| formula | symmetry | case | method | remark | result |
|---|---|---|---|---|---|
| 3C-silicon carbide | - | (V_Si–B_Si) defect complex, global-minimum configuration found for each charge state | DD-r2SCAN | the spin is unsure; not checked against measurements | ΔV_rel (q = -1, EF = EV) -2.6 Å³; relaxation volume in charge state -1 with the Fermi level at the conduction band minimum -2.3 Å³; minimum dE_f/dε over defect orientations for biaxial tensile strain in the (001) plane, q = -1, EF at the VBM 22 meV/%; largest (most positive) strain derivative of the formation energy among defect orientations, (001) biaxial tension, charge state -1, Fermi level at the valence band maximum 65 meV/%; strain derivative of the defect formation energy for uniaxial stress along [110] (tensile strain positive), charge state -1, EF at the VBM, minimum over defect orientations 11 meV/%; strain coefficient of the formation energy (tension positive) for uniaxial loading along [110] with free lateral relaxation, most positive over orientations, charge -1, Fermi level at EV 35 meV/% |
| wurtzite AlN | P63mc | B on Al's site next to Y on Al's site, in its lowest form at each charge | HSE06 hybrid DFT | not checked against measurements | ΔV_rel (q = +1, EF = EV) 8.2 Å³; relaxation volume in charge state +1 with the Fermi level at the conduction band minimum 15.2 Å³; strain derivative of the defect formation energy, dE_f/dε, for biaxial tension in the (001) plane, q = +1, EF at the VBM -135 meV/%; strain derivative of the defect formation energy for uniaxial stress along [100] (tensile strain positive), charge state +1, EF at the VBM, minimum over defect orientations -90 meV/%; strain coefficient of the formation energy (tension positive) for uniaxial loading along [100] with free lateral relaxation, most positive over orientations, charge +1, Fermi level at EV 37 meV/% |
| beta-gallium oxide | - | (V_Ga–Zr_Ga) defect complex, global-minimum configuration found for each charge state | HSE06 hybrid DFT | not checked against measurements | relaxation volume ΔV_rel of the 0 charge state 4.9 Å³ |
| alpha-quartz silica | - | (V_Si–Hf_Si) defect complex, global-minimum configuration found for each charge state | DD-r2SCAN | depends on the cell's size; not checked against measurements | relaxation volume ΔV_rel of the 0 charge state 1.9 Å³; biaxial strain coefficient of the formation energy, (001) plane, tensile strain positive, charge state q = 0 -56 meV/%; rate of change of the formation energy with uniaxial-stress tensile strain along [100], q = 0, lowest value over orientations -52 meV/%; maximum ∂E_form/∂ε over orientations, uniaxial tension along [100] with lateral relaxation, charge state 0 -8 meV/% |
| cubic boron arsenide | F4̄3m | Mn_B, global-minimum configuration found for each charge state | r2SCAN meta-GGA | not checked against measurements | ΔV_rel (q = -1, EF = EV) 17.3 Å³; relaxation volume in charge state -1 with the Fermi level at the conduction band minimum 18.4 Å³; strain derivative of the defect formation energy, dE_f/dε, for biaxial tension in the (001) plane, q = -1, EF at the VBM -233 meV/%; formation energy change per unit tensile strain under [110] uniaxial stress, q = -1, EF at the valence band maximum -115 meV/% |
| alpha-Al2O3 | R-3c | Ge on Al's site next to Zn on Al's site, in its lowest form at each charge | DD-r2SCAN | the pair may not be bound; not checked against measurements | ΔV_rel (q = -2, EF = EV) 18.1 Å³; relaxation volume in charge state -2 with the Fermi level at the conduction band minimum 2.0 Å³; strain derivative of the defect formation energy, dE_f/dε, for biaxial tension in the (001) plane, q = -2, EF at the VBM -781 meV/%; strain derivative of the defect formation energy for uniaxial stress along [100] (tensile strain positive), charge state -2, EF at the VBM, minimum over defect orientations -314 meV/%; strain coefficient of the formation energy (tension positive) for uniaxial loading along [100] with free lateral relaxation, most positive over orientations, charge -2, Fermi level at EV -254 meV/% |
| zinc blende aluminum arsenide | - | Geᵢ, in the energetically most favorable arrangement on its migration route | HSE06 hybrid DFT | not checked against measurements | ΔV_rel (q = +2, EF = EV) 15.5 Å³; relaxation volume in charge state +2 with the Fermi level at the conduction band minimum 8.7 Å³ |
| zinc blende gallium arsenide | - | (Si_As–Cu_Ga) defect complex, global-minimum configuration found for each charge state | HSE06 hybrid DFT | the pair may not be bound | ΔV_rel (q = -2, EF = EV) -4.4 Å³; relaxation volume in charge state -2 with the Fermi level at the conduction band minimum -41.9 Å³; strain derivative of the defect formation energy, dE_f/dε, for biaxial tension in the (001) plane, q = -2, EF at the VBM 23 meV/%; strain derivative of the defect formation energy for uniaxial stress along [110] (tensile strain positive), charge state -2, EF at the VBM, minimum over defect orientations -12 meV/%; strain coefficient of the formation energy (tension positive) for uniaxial loading along [110] with free lateral relaxation, most positive over orientations, charge -2, Fermi level at EV 34 meV/% |
| monoclinic hafnium oxide | P2₁/c | (Y_Hf–Nb_Hf) defect complex, global-minimum configuration found for each charge state | HSEsol | not checked against measurements | relaxation volume ΔV_rel of the 0 charge state 2.7 Å³; biaxial strain coefficient of the formation energy, (001) plane, tensile strain positive, charge state q = 0 -49 meV/%; strain derivative of the defect formation energy under uniaxial tension along [100], charge state 0 -15 meV/% |
| ScAl | Pm3̄m | Arᵢ diffusion, at the highest saddle for 3D diffusion, Ar coordinated by 4 Sc and 3 Al, host Sc/Al displaced off lattice sites | r2SCAN meta-GGA | rough, from a coarse k-mesh | relaxation volume ΔV_rel 39.4 Å³ |
| ZB indium phosphide | - | Mn_In, global-minimum configuration found for each charge state | DD-r2SCAN | - | ΔV_rel (q = -1, EF = EV) -6.5 Å³; relaxation volume in charge state -1 with the Fermi level at the conduction band minimum -20.5 Å³; strain derivative of the defect formation energy, dE_f/dε, for biaxial tension in the (001) plane, q = -1, EF at the VBM 26 meV/%; formation energy change per unit tensile strain under [110] uniaxial stress, q = -1, EF at the valence band maximum 13 meV/% |
| A-lanthanum oxide | - | (Hᵢ–Hf_La) defect complex, global-minimum configuration found for each charge state | r2SCAN meta-GGA | not checked against measurements | ΔV_rel (q = +2, EF = EV) 3.2 Å³; relaxation volume in charge state +2 with the Fermi level at the conduction band minimum 3.7 Å³; strain derivative of the defect formation energy, dE_f/dε, for biaxial tension in the (001) plane, q = +2, EF at the VBM 130 meV/%; strain derivative of the defect formation energy for uniaxial stress along [100] (tensile strain positive), charge state +2, EF at the VBM, minimum over defect orientations -15 meV/%; strain coefficient of the formation energy (tension positive) for uniaxial loading along [100] with free lateral relaxation, most positive over orientations, charge +2, Fermi level at EV 45 meV/% |
| vanadium disilicide (VSi₂) | P6₂22 | Oᵢ diffusion, (001) in-plane diffusion, highest-lying saddle configuration, oxygen neighboured by 1 Si and 2 V | r2SCAN meta-GGA | rough, from a coarse k-mesh | relaxation volume ΔV_rel 11.9 Å³ |
| alpha-germanium | - | (N_Ge–Al_Ge) defect complex, global-minimum configuration found for each charge state | DD-r2SCAN | - | ΔV_rel (q = -2, EF = EV) -17.7 Å³; relaxation volume in charge state -2 with the Fermi level at the conduction band minimum -33.2 Å³; minimum dE_f/dε over defect orientations for biaxial tensile strain in the (001) plane, q = -2, EF at the VBM 87 meV/%; largest (most positive) strain derivative of the formation energy among defect orientations, (001) biaxial tension, charge state -2, Fermi level at the valence band maximum 146 meV/%; strain derivative of the defect formation energy for uniaxial stress along [110] (tensile strain positive), charge state -2, EF at the VBM, minimum over defect orientations -29 meV/%; strain coefficient of the formation energy (tension positive) for uniaxial loading along [110] with free lateral relaxation, most positive over orientations, charge -2, Fermi level at EV 121 meV/% |
| tetragonal germanium dioxide | - | Agᵢ, in the energetically most favorable arrangement on its migration route | GGA-PBEsol | a rival form or path lies close; not checked against measurements | ΔV_rel (q = +1, EF = EV) 20.6 Å³; relaxation volume in charge state +1 with the Fermi level at the conduction band minimum 28.8 Å³ |
| wurtzite gallium nitride | - | (Zn_Ga–Zn_Ga) defect complex, global-minimum configuration found for each charge state | r2SCAN meta-GGA | the pair may not be bound; not checked against measurements | ΔV_rel (q = -2, EF = EV) 3.9 Å³; relaxation volume in charge state -2 with the Fermi level at the conduction band minimum -7.5 Å³; strain derivative of the defect formation energy, dE_f/dε, for biaxial tension in the (001) plane, q = -2, EF at the VBM -18 meV/%; strain derivative of the defect formation energy for uniaxial stress along [100] (tensile strain positive), charge state -2, EF at the VBM, minimum over defect orientations -7 meV/%; strain coefficient of the formation energy (tension positive) for uniaxial loading along [100] with free lateral relaxation, most positive over orientations, charge -2, Fermi level at EV -5 meV/% |
| disilicon dinitride oxide (Si₂N₂O) | Cmc2₁ | (Hᵢ–N_O) defect complex, global-minimum configuration found for each charge state | r2SCAN meta-GGA | not checked against measurements | relaxation volume ΔV_rel of the 0 charge state 0.8 Å³; biaxial strain coefficient of the formation energy, (001) plane, tensile strain positive, charge state q = 0 -34 meV/%; strain derivative of the defect formation energy under uniaxial tension along [100], charge state 0 -38 meV/% |
| bixbyite indium oxide | - | (Mo_In–Al_In) defect complex, global-minimum configuration found for each charge state | HSE06 hybrid DFT | not checked against measurements | ΔV_rel (q = +1, EF = EV) -15.5 Å³; relaxation volume in charge state +1 with the Fermi level at the conduction band minimum -9.6 Å³ |
| periclase (magnesium oxide) | - | (Hᵢ–Sc_Mg) defect complex, global-minimum configuration found for each charge state | HSE06 hybrid DFT | the pair may not be bound; not checked against measurements | ΔV_rel (q = +2, EF = EV) 10.9 Å³; relaxation volume in charge state +2 with the Fermi level at the conduction band minimum 31.6 Å³; strain derivative of the defect formation energy, dE_f/dε, for biaxial tension in the (001) plane, q = +2, EF at the VBM -155 meV/%; strain derivative of the defect formation energy for uniaxial stress along [110] (tensile strain positive), charge state +2, EF at the VBM, minimum over defect orientations -93 meV/%; strain coefficient of the formation energy (tension positive) for uniaxial loading along [110] with free lateral relaxation, most positive over orientations, charge +2, Fermi level at EV -55 meV/% |
| diamond cubic silicon | - | (Se_Si–B_Si) defect complex, global-minimum configuration found for each charge state | DD-r2SCAN | - | ΔV_rel (q = +1, EF = EV) -10.2 Å³; relaxation volume in charge state +1 with the Fermi level at the conduction band minimum -13.0 Å³; strain derivative of the defect formation energy, dE_f/dε, for biaxial tension in the (001) plane, q = +1, EF at the VBM 80 meV/%; strain derivative of the defect formation energy for uniaxial stress along [110] (tensile strain positive), charge state +1, EF at the VBM, minimum over defect orientations 23 meV/%; strain coefficient of the formation energy (tension positive) for uniaxial loading along [110] with free lateral relaxation, most positive over orientations, charge +1, Fermi level at EV 52 meV/% |
| CuAu-I ordered InGaAs2 | P-4m2 | Au on Ga's site, an ordered alloy, in its lowest form at each charge | DD-r2SCAN | the spin is unsure; not checked against measurements | relaxation volume ΔV_rel of the 0 charge state 2.7 Å³; biaxial strain coefficient of the formation energy, (001) plane, tensile strain positive, charge state q = 0 -131 meV/%; slope of the formation energy with tensile strain under uniaxial stress along [100] of the tetragonal cell, charge 0 -65 meV/% |
| HfZrO4 | Pc | N on O's site next to Sc on Hf's site, an ordered alloy, in its lowest form at each charge | HSE06 hybrid DFT | not checked against measurements | ΔV_rel (q = +2, EF = EV) 3.9 Å³; relaxation volume in charge state +2 with the Fermi level at the conduction band minimum 7.4 Å³; strain derivative of the defect formation energy, dE_f/dε, for biaxial tension in the (001) plane, q = +2, EF at the VBM -79 meV/%; formation energy change per unit tensile strain under [100] uniaxial stress, q = +2, EF at the valence band maximum -6 meV/% |
| Ni2Al3 | P-3m1 | N trapped at a vacancy of Ni, N next to 4 Al | r2SCAN meta-GGA | rough, from a coarse k-mesh | relaxation volume ΔV_rel -0.9 Å³ |
| wurtzite zinc oxide | P6₃mc | (V_Zn–Sn_Zn) defect complex, global-minimum configuration found for each charge state | HSEsol | not checked against measurements | ΔV_rel (q = +2, EF = EV) 8.8 Å³; relaxation volume in charge state +2 with the Fermi level at the conduction band minimum 13.5 Å³; strain derivative of the defect formation energy, dE_f/dε, for biaxial tension in the (001) plane, q = +2, EF at the VBM -269 meV/%; strain derivative of the defect formation energy for uniaxial stress along [100] (tensile strain positive), charge state +2, EF at the VBM, minimum over defect orientations -75 meV/%; strain coefficient of the formation energy (tension positive) for uniaxial loading along [100] with free lateral relaxation, most positive over orientations, charge +2, Fermi level at EV -73 meV/% |
| carbon (C) | Fd3̄m | vanadium interstitial, in the energetically most favorable arrangement on its migration route | r2SCAN meta-GGA | this method missed its lab check | ΔV_rel (q = +1, EF = EV) 18.6 Å³; relaxation volume in charge state +1 with the Fermi level at the conduction band minimum 19.4 Å³ |
| rhombohedral perovskite lanthanum aluminate | - | Sn_Al, global-minimum configuration found for each charge state | HSE06 hybrid DFT | rough, as the host's stress is far from linear; not checked against measurements | ΔV_rel (q = +1, EF = EV) 13.5 Å³; relaxation volume in charge state +1 with the Fermi level at the conduction band minimum 12.0 Å³; strain derivative of the defect formation energy, dE_f/dε, for biaxial tension in the (001) plane, q = +1, EF at the VBM -283 meV/%; formation energy change per unit tensile strain under [100] uniaxial stress, q = +1, EF at the valence band maximum -62 meV/% |
| cubic yttrium oxide | Ia3̄ | (Hᵢ–Ca_Y) defect complex, global-minimum configuration found for each charge state | HSE06 hybrid DFT | not checked against measurements | ΔV_rel (q = +1, EF = EV) 6.2 Å³; relaxation volume in charge state +1 with the Fermi level at the conduction band minimum 10.9 Å³ |
| zinc blende boron nitride | - | (C_N–Be_B) defect complex, global-minimum configuration found for each charge state | r2SCAN meta-GGA | not checked against measurements | relaxation volume ΔV_rel of the 0 charge state 4.9 Å³; biaxial strain coefficient of the formation energy, (001) plane, tensile strain positive, charge state q = 0 -188 meV/%; rate of change of the formation energy with uniaxial-stress tensile strain along [110], q = 0, lowest value over orientations -125 meV/%; maximum ∂E_form/∂ε over orientations, uniaxial tension along [110] with lateral relaxation, charge state 0 -64 meV/% |
| rutile tin dioxide | P4₂/mnm | Ni_Sn, global-minimum configuration found for each charge state | HSE06 hybrid DFT | not checked against measurements | relaxation volume ΔV_rel of the 0 charge state -10.6 Å³; biaxial strain coefficient of the formation energy, (001) plane, tensile strain positive, charge state q = 0 144 meV/%; strain derivative of the defect formation energy under uniaxial tension along [100], charge state 0 30 meV/% |
| Ti2N | P42/mnm | I migration by the interstitial mechanism, at the highest saddle for diffusion in three dimensions, I next to 7 Ti and 3 N, host Ti/N displaced off the lattice sites | r2SCAN meta-GGA | rough, from a coarse k-mesh | relaxation volume ΔV_rel 28.1 Å³ |